Simulation summary

GaN, Ga(N), charge +3, spin 1/2, about Cs symmetry, nucleus: Ga with 4 N at 1.92 to 1.96 Å, 4.63 Å from the atom with the most spin, mean of 2 alike | hybrid DFT (HSE06) (remark: this charge is never the stable one; the isotropic part lacks core polarization) | principal ⁶⁹Ga hyperfine value (smallest in size) 17.8 MHz | principal ⁶⁹Ga hyperfine value (middle in size) 18.3 MHz | principal ⁶⁹Ga hyperfine value (largest in size) 30.0 MHz
beta-Ga2O3, Mg(Ga), charge 0, spin 1/2, on the Ga site with 6 O at a mean 2.00 Å, about C1 symmetry, nucleus: Ga with 4 O at 1.81 to 1.92 Å, 1.92 Å from the atom with the most spin | hybrid DFT (HSE06) (remark: the isotropic part lacks core polarization) | principal ⁶⁹Ga hyperfine value (smallest in size) -71.7 MHz | principal ⁶⁹Ga hyperfine value (middle in size) -76.4 MHz | principal ⁶⁹Ga hyperfine value (largest in size) -79.6 MHz